[DFT-PBEsol] orthorhombic TiNiSi, P = 3 GPa: electronic DOS in a window of about ±0.4 eV centered on the Fermi energy = 0.521 states/eV per atom
[DFT (LDA)] trigonal GeY2Sb2Te7 (P3m1), (0001) biaxial strain, ε = -3%: average volume per atom = 29.4 A^3/atom
[DFT (r2SCAN)] In8P3As5 (Pm), Pm order with 50% unlike pairs: calculated bandgap = 0.39 eV
[hybrid DFT (HSE06)] CrFeBr6, nanosheet, strained +1.6% along both in-plane axes (remark: not the ground state): largest atomic spin magnetic moment = 4.032 Bohr magnetons
[DFT-PBE] monoclinic Cd3AlGaSnO8 (Cm), (010) biaxial strain, ε = +1%: electron band mass = 0.17 m_e
[LDA (VWN)] cubic Cr4CN3 (Pm-3m), P = 7.5 GPa: electronic DOS in a window of about ±0.2 eV centered on the Fermi energy = 0.868 states/eV per atom, spin polarisation in the vicinity of the Fermi level = 20.83 %, largest atomic spin magnetic moment = 1.600 Bohr magnetons
[PET-OMat-S (machine-learned potential)] alpha-CsPbI3 (Pm-3m) (remark: without LO-TO splitting): top zone-centre optical mode = 61 cm^-1
[PET-OMat-S (machine-learned potential)] cubic ordered Ga0.75Al0.25N (P-43m), (110) biaxial strain, ε = +1%: average volume per atom = 11.6 A^3/atom
[PBE+D3(BJ)] monoclinic SnZnO2 (Pm), P = 8 GPa: average volume per atom = 13.4 A^3/atom
[DFT (r2SCAN)] TiWSi4 (F222), +1.6% biaxial strain in the (001) plane: calculated bandgap = 0.00 eV
[GFN1-xTB (tight binding)] rhombohedral GeBi2Te4 (R-3m), (0001) biaxial strain, ε = -2%: energy difference ΔE with respect to the unstrained lattice = 4.366 meV/atom, mean in-plane stress σ_∥ (positive = tensile) = -1.240 GPa
[DFT (r2SCAN)] tetragonal ordered In0.5Sc0.5N (I-42d): calculated minimum vertical band gap = 2.768 eV
[RPBE] hexagonal Hg3AsSe4I (P6_3mc) (remark: doubtful: the k-points may have missed a band edge, or a crossing of bands): electron band mass = 0.23 m_e
[PBE+D3(BJ)] trigonal GeSSe (P-3m1): lowest ω_opt(Γ) (< 0 if imaginary) = 28.99 cm^-1
[DFT-PBE] tetragonal HfSiO4 (P-42_1m), P = 2.5 GPa: electron band mass = 1.56 m_e
[DFT-PBEsol] K2LaNdO4 (I-4m2): calculated bandgap = 0.32 eV